DFT results

Q: What does r2SCAN on r2SCAN+rVV10 geometries give for a surface Ni atom (bonded to 6 Si, and to Mo of the adsorbate; 1.3 Å below the adsorbate-free surface's top heavy atom) beside intact adsorbed MoO2Cl2 on bare NiSi(010), in the setting Pnma, whose b is the shortest axis (coverage 0.89 per nm²) (remark: the thin slab distorts; the surface is metastable, as it has a lower form)?
A: The Bader charge of Ni (ground state) is -0.59 e and the Bader charge of Ni (with the core hole, counting its charge) is -0.18 e.

Task: estimate the r2SCAN on r2SCAN+rVV10 geometries result for a surface Ni atom (bonded to 6 Al and 4 Ni, and to N of the adsorbate; 0.1 Å below the adsorbate-free surface's top heavy atom) beside intact adsorbed NH on pristine NiAl (110) facet (coverage 1.08 per nm²).
Answer: Bader charge of Ni (ground state) -1.15 e and Bader charge of Ni (with the core hole, counting its charge) -0.52 e